Compound, Space group, System, Functional, Remark, Result
hexagonal ZrCo6Si5Ge, "P6mm, #183", -, r2SCAN+rVV10, doubtful: it includes the strain energy of another functional's geometry, excess enthalpy over a mechanical mixture of P6/mmm ZrCo6Ge6 and P6/mmm ZrCo6Si6 -8.074 meV/atom
trigonal LuScO3 (lutetium scandate), "P3m1, #156", "(11-20) slab, 5.1 Å thick", DFT (LDA), -, valence band maximum below the vacuum level 4.5 eV
HgZnSe2O8, Pm, -, SevenNet-l3i5 (machine-learned potential), -, cell volume per atom 14 Å³/atom
monoclinic ZrSiO4 (zirconium orthosilicate), "P2, #3", -, DFT (PBEsol), doubtful, hole effective mass (harmonic mean over directions) 2.916 m_0
TaW, Pm-3m, "(110) surface, 4.6 Å film", WC, doubtful: it includes the strain energy of another functional's geometry, specific surface energy 3.1 J/m2
In4Ga2P3SbAs2, Cm, -, PBEsol+D3(BJ), doubtful: it includes the strain energy of another functional's geometry, excess enthalpy over a mechanical mixture of Cm In4Ga2P3Sb3 and Cm In4Ga2P3As3 10.58 meV/atom
tetragonal CdTeMoO6, "P-421m, #113", "2D form, N = 2 layers", rev-vdW-DF2, -, energy of cleavage 0.5 J/m2
orthorhombic Hf3Si3N8, "Imm2, #44", -, PET-MAD-S 1.6 (machine-learned potential), -, enthalpy of formation -1.3 eV atom⁻¹
tetragonal Ge2CO2, "I-4m2, #119", "2D form, N = 2 layers", SCAN, doubtful, hole effective mass (harmonic mean over directions) 0.553 m_0
tetragonal HfSnSi2O8, "I-4m2, #119", "Ti substituting for Sn, 1 out of 4", DFT (PBE), -, "lattice constant a 6.582 Å; length of lattice vector c 6.033 Å; doped-site bond distance d_avg, averaged over the 8 nearest neighbours 2.146 Å; volume change per atom -1.169 %"
tetragonal Hf4CN2, "I-4m2, #119", "Sn substituting for Hf (4-fold site), 1 out of 20", r2SCAN+D3(BJ)-ATM, -, substitution energy 3.9 eV
monoclinic SnGe2O6, "C2, #5", -, SevenNet-l3i5+D3(BJ) (machine-learned potential), -, bulk modulus B 32 GPa
trigonal In2AlP2As, "P3m1, #156", "(11-20) slab, 8.3 Å thick", DFT (LDA), -, CBM depth below vacuum 4.2 eV
YIn3, -, "(111) film, about 10 Å thick, with Mg for the outermost In", DFT (PBEsol), -, average nearest-neighbor distance 3.146 Å; thickness t measured between outermost atomic centres 7.852 Å; nearest-neighbour separation between a substitutional atom and the host film 3.144 Å
rhombohedral PtBiSb, "R3, #146", -, SevenNet-l3i5 (machine-learned potential), -, C44 17.22 GPa; Poisson's ratio (Hill) 0.412
monoclinic InGa5Al2P6Sb2, "Pm, #6", -, DFT (PBEsol), -, excess enthalpy over a mechanical mixture of R3m In3AlP3Sb and R3m Ga3AlP3Sb 23.85 meV/atom